Computed values

HSE06 on r2SCAN geometries run on Ga-Zn-O in the amorphous phase (Ga:Zn at. ratio 1:2), O atom (bonded to 1 Ga and 3 Zn at 1.85 to 2.02 Å), quenched structure 1, no defects (remark: such values missed their lab check; a learned potential made the glass) finished: quadrupole coupling C_Q of ¹⁷O = 2.04 MHz
r2SCAN+rVV10 run on a shorted capacitor of polar (Pca21) HfO2 (001) between Ti-ended TiN(111) electrodes, 4 cation planes thick, rock-salt TiN strained to fit the film, abrupt single-domain model, polarization counted from cubic fluorite (remark: not checked against measurements) finished: lower principal strain of the electrode to fit the film (positive if tensile) = 0.7 %, higher principal strain of the electrode to fit the film (positive if tensile) = 1.0 %
r2SCAN + Boltzmann transport run on CsCl-type IrAl(100), Al termination, smooth bare surface, smallest surface unit cell (remark: this method missed its lab check on pure metals) finished: diffuseness 1 - p of electron scattering (share of drift momentum lost, 0 if specular) = 0.005, added resistivity times thickness per surface of a thick film = 0.27 μΩ cm nm, diffuseness 1 - p of electron scattering (share of drift momentum lost, 0 if specular) (before relaxation) = 0.008, added resistivity times thickness per surface of a thick film (if it were fully diffuse) = 50.28 μΩ cm nm
ωB97X-D3(BJ) run on gas-phase protolysis MoH2Cp2 + HI → MoHCp2I + H2 finished: activation entropy at 298 K and 1 bar (from separated reactants, singlet path) = -135.3 J/(mol K), zero-point contribution to the activation enthalpy (from separated reactants, singlet path) = 4.3 kJ/mol
PBEsol on r2SCAN+rVV10 geometries run on anatase-type TiO2 containing 1 interstitial H and 1 Ti-site Lu for every 8 formula units, lowest-energy configuration found, zero stress, space group Cm, ideal anatase axes with a ≤ b (remark: not checked against measurements) finished: mean Born effective charge of O along a = -2.91 e, mean Born effective charge of O along b = -3.07 e, mean Born effective charge of O along c = -2.68 e, mean Born effective charge of H along a = 0.36 e, mean Born effective charge of H along b = 0.76 e, mean Born effective charge of H along c = 0.39 e
optB88-vdW//rev-vdW-DF2 run on reaction Ti(NH3)Cp2* → Ti(NH3)(Cp)* + (Cp)* on N/Ti-terminated TiN(100) (remark: the same calculation in rev-vdW-DF2 missed its lab check; DFT didn't follow the whole path) finished: activation barrier from the adsorbed reactant = 0.38 eV
PBEsol on HSE06 geometries run on gallium mononitride (GaN), F_i-H_i associate, charge +1, spin 1/2, about C1 symmetry, nucleus: Ga with 4 N at 1.92 to 1.95 Å, 4.38 Å from the atom with the most spin (remark: a lower, rearranged state exists; the isotropic part lacks core polarization) finished: isotropic ⁶⁹Ga hyperfine coupling a = 8.87 MHz, axial ⁶⁹Ga hyperfine coupling b (A∥ = a + 2b) = 3.11 MHz
RPBE on rescaled rev-vdW-DF2 geometries run on one Mg atom replacing one Si atom 4.4 Å under the Si-terminated (111) face of TiSi2 in the C54 structure, lattice constants ordered a < b < c (remark: the same calculation in rev-vdW-DF2 missed its lab check on pure metals; the clean surface is partly reconstructed) finished: substitution energy (Mg taken from solid Mg, Si returned to solid Si) = 1.35 eV
PBEsol run on zinc blende Al0.67Sc0.33N with Ti on 2.08% of the cation sites and C on 2.08% of the anion sites, stress-free, one quasi-random Al31Sc16TiCN47 cell (remark: not checked against measurements) finished: lattice constant a = 4.540 Å
RPBE//rev-vdW-DF2 run on the reaction EtCpH* → (EtCp)* + H* on Ru/Si-terminated CsCl-type RuSi(110), EtCpH: 1-ethylcyclopentadiene (remark: the reactant is unbound in this method, so this means little) finished: activation barrier from the adsorbed reactant = 0.87 eV
r2SCAN with HSE06 band edges run on anatase titanium(IV) oxide (I4_1/amd), Sr_Ti, using elemental reference phases for the atomic chemical potentials (remark: not converged with the cell's size; not checked against measurements) finished: formation energy with Fermi level in mid gap = 6.39 eV, most stable charge with Fermi level in mid gap = -2 e
LDA run on polar orthorhombic (Pca21) ZrO2 with Ge on 6.25% of the cation sites and uncompensated vacancies on 1.56% of the O sites, stress-free, one quasi-random Zr30Ge2O63 cell, single domain, axis 1 the long one and 3 along the polarization as counted from fluorite (remark: not checked against measurements) finished: piezoelectric constant e33 = -1.89 C/m², piezoelectric constant e31 = -1.16 C/m², piezoelectric constant e32 = -1.74 C/m², piezoelectric constant e15 = -0.52 C/m², piezoelectric constant e24 = 0.95 C/m²